DFT results

- Tl7Pb15Bi5O [R3m], (21-31) facet: r2SCAN+rVV10 surface formation energy 0.46 J/m2
- NaCaBiMoO6 [P2_1]: r2SCAN G 19 GPa, Young's modulus 48 GPa
- Ba2BS6 [P2_1/c], cesium substitutional on barium: derived from HSE06, and from the study of a defect (r2SCAN+rVV10, against HSE06's band edges, with one trapped carrier's self-interaction removed) energy separation between the dopant's acceptor level and the closer band edge 0.69 eV
- CaYHf8C3N7 [P2/m], (113) facet: RPBE O adsorption energy (RPBE) -0.38 eV, OH adsorption energy (RPBE) -1.33 eV, RPBE adsorption energy of O relative to that of OH 0.95 eV
- BaSr3Ga2Nb2O12 [Ibam], (010) facet: r2SCAN surface formation energy 1.21 J/m2
- MgZn2Be3S6 [Pna2_1]: r2SCAN mh* along the heaviest direction 1.64 m0, energy separation to the next band at the valence band maximum 0.02 eV
- Pt2GaO6 [P42/mnm]: r2SCAN ΔEf -1.00 eV/atom
- TiTa4N5 [P6_3/mmc]: r2SCAN density ρ 13.32 g/cm3, formation energy with respect to competing phases 21 meV/atom, cohesive energy Ec 7.50 eV/atom, DOS(EF) 0.12 per eV per atom